Computed values

With r2SCAN+rVV10, we obtain for wurtzite AlN containing 8.33 at.% lanthanum relative to total cations (cell and ions relaxed to zero stress, single Al44La4N48 SQS cell) a ρ of 3.761 g/cm³, an effective polar phonon frequency perpendicular to c of 590 cm⁻¹ and an effective polar optical phonon frequency parallel to the c axis of 532 cm⁻¹.
Calculations on wurtzite GaN with Mg on 16.7% of the cation sites and Si on 16.7% of the cation sites ((0001) film at +2% biaxial strain, one quasi-random Ga32Mg8Si8N48 cell) with r2SCAN+rVV10 yield a ρ of 5.027 g/cm³, an effective polar phonon frequency perpendicular to c of 526 cm⁻¹ and an effective polar optical phonon frequency parallel to the c axis of 523 cm⁻¹.
Calculations on solid Ir(hfac)(C2H4)2 (molecular crystal, space group Pnma, 4 formula units per primitive cell, hypothetical packing copied from the Rh analogue) with rev-vdW-DF2 yield a mass density of 2.649 g/cm³, a shortest lattice parameter of 7.974 Å, a second-shortest cell length of 8.470 Å and a lattice constant along the longest cell axis of 16.905 Å.
With r2SCAN+rVV10, we obtain for wz-AlN:Ca,Zr with 16.7% Ca and 16.7% Zr as percentages of all cation sites ((0001) film, equibiaxial strain 0%, one SQS realization, cell contents Al32Ca8Zr8N48) a ρ of 3.674 g/cm³, an effective polar phonon frequency perpendicular to c of 555 cm⁻¹ and an effective polar optical phonon frequency parallel to the c axis of 459 cm⁻¹.
With r2SCAN+rVV10, we obtain for wurtzite GaN with Ge on 12.5% of the cation sites and compensating vacancies on 4.17% of the cation sites (stress-free, one quasi-random Ga40Ge6N48 cell) a ρ of 5.995 g/cm³, an effective polar phonon frequency perpendicular to c of 544 cm⁻¹ and an effective polar optical phonon frequency parallel to the c axis of 520 cm⁻¹.
Calculations on Al+V co-substituted HfO2 with the tetragonal P42/nmc structure (cation-site fractions: 6.25% Al, 6.25% V) (cell and ions relaxed to zero stress, single Hf28Al2V2O64 SQS cell) with r2SCAN+rVV10 (remark: the tetragonal cell is distorted, and is tetragonal only on average) yield a ρ of 9.749 g/cm³ and an effective phonon frequency of the polar modes of 250 cm⁻¹.
With rev-vdW-DF2, we obtain for solid C6H18Ge2S (SMILES [CH3][Ge]([CH3])([CH3])[S][Ge]([CH3])([CH3])[CH3]) (hypothetical molecular crystal isostructural with its silicon counterpart, space group C2/c, 2 formula units per primitive cell) a mass density of 1.584 g/cm³, a lattice constant along the unique axis of 5.639 Å and a lowest optic mode frequency at the Brillouin-zone centre of 26 cm⁻¹.
With rev-vdW-DF2, we obtain for solid Sn(C9H18NO)(hmds) (C9H18NO has SMILES CC(C)(C)N=C([O-])C(C)(C)C) (molecular crystal in the P21/c structure, primitive cell of 4 formula units) a mass density of 1.363 g/cm³ and a lattice constant along the unique axis of 14.699 Å.
With r2SCAN+rVV10, we obtain for polar orthorhombic (Pca21) HfO2 with Gd on 12.5% of the cation sites, Ce on 6.25% of the cation sites and compensating vacancies on 3.12% of the O sites (stress-free, one quasi-random Hf26Gd4Ce2O62 cell) (remark: the polar phase is strongly distorted) a ρ of 9.879 g/cm³ and an effective phonon frequency of the polar modes of 269 cm⁻¹.
Calculations on solid Cr(hfac)3 (molecular crystal in the P21/c structure, primitive cell of 4 formula units) with rev-vdW-DF2 yield a mass density of 2.074 g/cm³ and a lattice constant along the unique axis of 12.930 Å.
With r2SCAN+rVV10, we obtain for polar orthorhombic (Pca21) HfO2 with Ce on 12.5% of the cation sites (cell and ions relaxed to zero stress, single Hf28Ce4O64 SQS cell) a ρ of 10.006 g/cm³ and an effective phonon frequency of the polar modes of 294 cm⁻¹.
With r2SCAN+rVV10, we obtain for wurtzite AlN containing 8.33 at.% gallium relative to total cations (cell and ions relaxed to zero stress, single Al44Ga4N48 SQS cell) a ρ of 3.540 g/cm³, an effective polar phonon frequency perpendicular to c of 669 cm⁻¹ and an effective polar optical phonon frequency parallel to the c axis of 616 cm⁻¹.
Calculations on silicon-doped Pca2_1 ZrO2 (6.25% of cation sites) with the dopants filling neighbouring cation planes perpendicular to the polar c axis successively (Zr30Si2O64 periodic cell, no epitaxial constraint, relaxed lattice) with r2SCAN+rVV10 yield a ρ of 5.856 g/cm³ and an effective phonon frequency of the polar modes of 292 cm⁻¹.
Calculations on crystalline Os3(CO)12 (molecular crystal in the P21/c structure, primitive cell of 4 formula units) with rev-vdW-DF2 yield a mass density of 3.610 g/cm³, a lattice constant along the unique axis of 14.680 Å and a lowest optic mode frequency at the Brillouin-zone centre of 20 cm⁻¹.
With r2SCAN+rVV10, we obtain for m-HfO2 (space group P21/c) with substitutional Ta at 6.25% of cation sites and N at 3.12% of anion sites (cell and ions relaxed to zero stress, single Hf30Ta2O62N2 SQS cell) a ρ of 10.234 g/cm³ and an effective phonon frequency of the polar modes of 348 cm⁻¹.
Calculations on randomly placed Cl atoms on Ru sites in RuAl [Pm-3m] (11.8 per 100 lattice sites, or 24% of the Ru sites) with DFT (PBEsol) (remark: the lattice partly rebuilt itself on relaxing) yield a mass density of 6.59 g/cm³ and a ΔV/V0 vs. the defect-free crystal with equal site count (uncertainty ≥ 0.5 percentage points) of 7.5 %.
With r2SCAN+rVV10, we obtain for wurtzite Al0.67Sc0.33N with Y on 8.33% of the cation sites ((0001) film at 0% biaxial strain, one quasi-random Al28Sc16Y4N48 cell) a ρ of 3.598 g/cm³, an effective polar phonon frequency perpendicular to c of 581 cm⁻¹ and an effective polar optical phonon frequency parallel to the c axis of 462 cm⁻¹.
Calculations on Ga+V co-substituted Hf0.5Zr0.5O2 with the tetragonal P42/nmc structure (cation-site fractions: 9.38% Ga, 9.38% V) (cell and ions relaxed to zero stress, single Hf13Zr13Ga3V3O64 SQS cell) with r2SCAN+rVV10 (remark: the tetragonal cell is distorted, and is tetragonal only on average) yield a ρ of 7.624 g/cm³ and an effective phonon frequency of the polar modes of 264 cm⁻¹.
With r2SCAN+rVV10, we obtain for P42/nmc tetragonal ZrO2, Sr on 6.25% of cation sites, compensating O vacancies on 3.12% of O sites (polar-phase (111) in-plane lattice, ε∥ = +2%, this phase in its lowest-energy epitaxial orientation, single quasirandom Zr30Sr2O62 supercell) (remark: the tetragonal cell is distorted, and is tetragonal only on average) a ρ of 5.833 g/cm³ and an effective phonon frequency of the polar modes of 185 cm⁻¹.
With r2SCAN+rVV10, we obtain for tetragonal (P42/nmc) ZrO2 with In on 6.25% of the cation sites and compensating vacancies on 1.56% of the O sites (clamped to the polar phase's (001) plane at 0% biaxial strain, in its own lowest orientation, one quasi-random Zr30In2O63 cell) a ρ of 6.077 g/cm³ and an effective phonon frequency of the polar modes of 200 cm⁻¹.
With r2SCAN+rVV10, we obtain for m-HfO2 (space group P21/c) with substitutional Gd at 6.25% of cation sites and F at 3.12% of anion sites (cell and ions relaxed to zero stress, single Hf30Gd2O62F2 SQS cell) a ρ of 9.990 g/cm³ and an effective phonon frequency of the polar modes of 339 cm⁻¹.
Calculations on polar orthorhombic (Pca21) ZrO2 with Sn on 6.25% of the cation sites (cell and ions relaxed to zero stress, single Zr30Sn2O64 SQS cell) with r2SCAN+rVV10 yield a ρ of 6.120 g/cm³ and an effective phonon frequency of the polar modes of 303 cm⁻¹.
Calculations on Zr-doped m-HfO2 (P21/c), 25 cat% Zr (cell and ions relaxed to zero stress, single Hf24Zr8O64 SQS cell) with r2SCAN+rVV10 yield a ρ of 9.097 g/cm³ and an effective phonon frequency of the polar modes of 348 cm⁻¹.
With r2SCAN+rVV10, we obtain for the polar Pca2₁ phase of Hf0.5Zr0.5O2 with 3.12 cat.% Ca and compensating vacancies on 1.56% of O sites ((111) film, equibiaxial strain -2%, one SQS realization, cell contents Zr16Hf15CaO63) a ρ of 8.167 g/cm³ and an effective phonon frequency of the polar modes of 314 cm⁻¹.